Simulation summary

Formula	System	Theory	Remark	Result
(100) facet of AgCl	top Ag atom (originally bonded to 4 Cl) carrying 1 HCOO (the surface has 1 Cl fewer), 1.81 nm² supercell	r²SCAN+rVV10	the whole slab distorted, so it may not be the real surface	Bader atomic charge of Ag 0.58 e; net Bader charge of all ligands -0.68 e; Δz(Ag), outward positive -0.01 angstrom; bond length from the Ag atom to its nearest bonded surface atom 2.51 angstrom; Nb(Ag–surface), remaining 3
cubic Sc2O3	silver-for-scandium substitution, Wyckoff 8a site, 6-fold coordinated by O, mean neighbour distance 2.12 Å	r²SCAN	-	Q_Bader(Ag), q = +2 1.55 e; Q_Bader(Ag), q = +1 1.38 e; Q_Bader(Ag), q = -1 0.98 e; Q_Bader(Ag), q = -2 0.61 e